Compound & Symmetry & Case & Method & Remark & Result \\
\hline
Fe5Co6Ga & Immm, No. 71 & - & DFT (r2SCAN) & - & calculated density 8.47 g cm⁻³; formation energy with respect to competing phases 0 meV atom⁻¹; cohesive energy 4.78 eV/atom; density of states at the Fermi level 0.18 per eV per atom \\
LaIrO4 & P21/c & - & DFT (r2SCAN) & with most of the surface rearranged & weighted surface energy γ̄ (Wulff shape) 0.769 J m⁻²; degree of flatness of the equilibrium particle shape 1.27; elongation of the equilibrium crystal habit 1.11; 5 nm particle formation energy -1.864 eV/atom \\
Ta2NbC3 & P-3m1, No. 164 & neutral Vac_C & DFT (r2SCAN) & - & M_tot(with vacancy) − M_tot(pristine) 0.00 μ_B \\
Cu2ZnGeTeS3 & Cm, No. 8 & - & r2SCAN+rVV10 & - & magnetic moment 0.00 μB/atom \\
PbMgCdO4 & Imma, No. 74 & - & DFT (r2SCAN) & - & magnetic moment 0.00 μB/atom \\
KAlTi3O8 & Cm, No. 8 & - & the study of doping limits (r2SCAN, against HSE06's band edges) & - & n-type doping limit (E_CBM − EF) 0.40 eV; p-type dopability limit above the valence band edge 2.14 eV \\
MnAl3 & P-6m2, No. 187 & - & DFT (r2SCAN) & - & site magnetic moment (max.) 2.52 μ_B; saturation magnetic polarisation Js 0.07 T; absolute spin polarisation at the Fermi level 14 %; energy of the lowest non-ferromagnetic order relative to the ferromagnetic state -41 meV per magnetic atom \\
Ca5Ge3 & I4/mcm & - & DFT (r2SCAN) & - & mean energy for a set of vacant lattice sites 1.30 eV \\